DFT results

am-InGaZnO4, Ga atom (with a share of the trapped electrons; neighbours O at 1.82, 1.87 and 1.94 Å; nearest metal In at 2.57 Å; 2.69 Å from the defect) at an O vacancy holding one H (charge -1; as H on metal; the missing O was bonded to 1 In, 1 Ga and 2 Zn; nearest metals Zn at 1.9 Å, Zn at 2.1 Å, In at 2.7 Å, Ga at 2.7 Å and Zn at 3.1 Å)
functional: HSE06 on r2SCAN geometries
remark: such values missed their lab check; a learned potential made the glass; metals trap two of the electrons, and in HSE06 such forms are almost never as stable as charge +1; the sign means little, as η is near 1
quadrupole interaction constant C_Q of the ⁷¹Ga nucleus: -21.3 MHz
quadrupolar asymmetry: 0.89